Computed values

| formula | symmetry | system | functional | remark | result | measured |
|---|---|---|---|---|---|---|
| monoclinic Li4MnTe3O12 | P2, #3 | - | PBE+U | - | magnetic moment per atom 0.1 μ_B/atom | - |
| orthorhombic GeTe | Pnma, #62 | - | rev-vdW-DF2 | - | calculated min. direct gap 0.648 eV | - |
| rhombohedral Zr2Ti2VN5 | R3m, #160 | - | PET-OMat-S (machine-learned potential) | - | isotropic shear modulus μ (Hill approximation) 138.9 GPa; isotropic Young's modulus in the Voigt–Reuss–Hill (VRH) scheme 351.2 GPa; elastic stiffness c11 414.7 GPa; elastic stiffness c12 150.6 GPa; elastic stiffness c13 175.0 GPa; elastic stiffness c33 407.6 GPa | - |
| ZnSnS2 | R-3m | - | WC | - | formation energy -0.6 eV per atom | - |
| Al4N3P | P3m1 | - | r2SCAN+D3(BJ) | doubtful: the cell may not be fully relaxed | formation energy -0.8 eV per atom | - |
| orthorhombic BC2N | Pmm2, #25 | +3% [010] uniaxial strain | DFT (PBE) | - | d_max from C to its first coordination shell 1.616 Å; average Poisson strain -0.222 % | - |
| orthorhombic SrCa3Zn2N4 | Amm2, #38 | ε_biax = +1.5% in the (001) plane | HSE06@PBE | - | calculated min. direct gap 1.861 eV | - |
| orthorhombic MgCdHg3S5 | Imm2, #44 | - | DFT (PBEsol) | without LO-TO splitting | highest-frequency Γ mode without LO–TO splitting 343 cm⁻¹ | - |
| cubic GdN | Fm-3m, #225 | - | DFT (PBE) | - | magnetic moment per atom 3.5 μ_B/atom | saturation moment per atom = 3.3 μB (0 K) |
| tetragonal PbTiO3 | P4mm | - | BLYP | - | structural energy difference relative to the Pm-3m form -78.94 meV atom⁻¹ | - |
| L10 CoPt | P4/mmm | - | DFT (LDA) | - | lowest optical-branch frequency at the BZ center (negative for an imaginary mode) 173.5 cm⁻¹ | - |
| tetragonal AlNbO4 | P-4m2, #115 | - | DFT (PBEsol) | doubtful | average electron effective mass 0.70 m0 | - |
| B2 RuAl | Pm-3m, #221 | - | DFT (PBEsol) | - | bulk elastic modulus 217 GPa | bulk modulus = 208 GPa |
| hexagonal SrSi2 | P6/mmm, #191 | - | DFT (r2SCAN) | - | lowest optical-branch frequency at the BZ center (negative for an imaginary mode) -65.63 cm⁻¹ | - |
| orthorhombic CO2 | Ima2, #46 | - | DFT (PBEsol) | - | ρ 2.634 g/cm^3; mean nearest-neighbor separation 1.386 Å; cell parameter a 8.601 Å; lattice parameter b 6.394 Å; unit-cell edge length c 4.036 Å; mean distance d_avg of the 4 nearest atoms from the C site 1.394 Å | CO2 (solid, Pa-3): density = 1.6 g/cm³ |
| trigonal Ga5AlN6 | P3m1, #156 | - | DFT (PBEsol) | - | cell parameter a 3.170 Å; unit-cell edge length c 15.46 Å; ρ 5.673 g/cm^3; mean nearest-neighbor separation 1.931 Å | - |
| trigonal ScIn2YN4 | P3m1, #156 | (11-20)-plane biaxial strain: +3%, cell clamped out of plane | DFT (r2SCAN) | - | mean nearest-neighbor separation 2.189 Å; shortest In–neighbor distance in the first coordination shell 2.223 Å; d_max from In to its first coordination shell 2.253 Å | - |
| monoclinic CoGe | - | ε_biax = +1.5% in the (001) plane | DFT (PBEsol) | - | mean density of states in a window of roughly ±0.2 eV centred on EF 0.621 states/eV per atom | - |
| SbNbTe4 | P-6m2 | - | DFT (LDA) | - | mean density of states in a window of roughly ±0.2 eV centred on EF 0.876 states/eV per atom | - |
| orthorhombic CrMnP2 | Pnnm, #58 | - | DFT (PBEsol) | - | average volume per atom 12 Å³/atom | - |
| orthorhombic Ti2CuAl | Cmmm, #65 | under 4 GPa | DFT (r2SCAN) | - | average volume per atom 15 Å³/atom | - |
| β-tridymite SiO2 | P6_3/mmc, #194 | +2.25% [0001]/[1-100] shear strain | DFT (PBE) | - | calculated electronic band gap 5.4 eV | unstrained SiO2 (amorphous, fused silica): band gap = 8.7 eV |
| Cu2PbTiSe4 | I-4 | - | PET-OMat-S+D3(BJ) (machine-learned potential) | - | average volume per atom 25 Å³/atom | - |
| WTaSe2Te2 | P3m1 | - | rev-vdW-DF2 | - | average volume per atom 24 Å³/atom | - |